{"formula": "indium(I) chloride", "sg": "Cmcm", "case": "n-type carriers", "xc": "HSE06+SOC", "S at carrier concentration 1e+18 cm⁻³ and T = 900 K [uV/K]": -617, "S at carrier concentration 1e+19 cm⁻³ and T = 900 K [uV/K]": -419, "S at carrier concentration 1e+20 cm⁻³ and T = 900 K [uV/K]": -229, "S at carrier concentration 1e+21 cm⁻³ and T = 900 K [uV/K]": -83}
{"formula": "Sr2InTaO6", "sg": "Fm-3m", "case": "holes", "xc": "HSE06+SOC", "S at carrier concentration 1e+18 cm⁻³ and T = 900 K [uV/K]": 865, "S at carrier concentration 1e+19 cm⁻³ and T = 900 K [uV/K]": 666, "S at carrier concentration 1e+20 cm⁻³ and T = 900 K [uV/K]": 468, "S at carrier concentration 1e+21 cm⁻³ and T = 900 K [uV/K]": 271}
{"formula": "LaPdSb", "sg": "P63/mmc", "case": "hole carriers", "xc": "r2SCAN+SOC", "remark": "The undoped crystal's own electrons and holes change the coefficient by 10 μV/K or more up to 10²⁰ per cm³ at 300 K, up to 10²⁰ at 600 K and up to 10²⁰ at 900 K, and the second set's often at heavier doping and lower temperature too. Those values, of which some even have their sign reversed, hang on the overlap, and on giving electrons and holes the same relaxation time. HSE06 gives these bands no gap", "S at carrier concentration 1e+18 cm⁻³ and T = 900 K [uV/K]": 2, "S at carrier concentration 1e+19 cm⁻³ and T = 900 K [uV/K]": 3, "S at carrier concentration 1e+20 cm⁻³ and T = 900 K [uV/K]": 11, "S at carrier concentration 1e+21 cm⁻³ and T = 900 K [uV/K]": 37}
{"formula": "CdZn3Se4", "sg": "Amm2", "case": "n-type carriers", "xc": "HSE06+SOC", "S at carrier concentration 1e+18 cm⁻³ and T = 900 K [uV/K]": -382, "S at carrier concentration 1e+19 cm⁻³ and T = 900 K [uV/K]": -195, "S at carrier concentration 1e+20 cm⁻³ and T = 900 K [uV/K]": -66}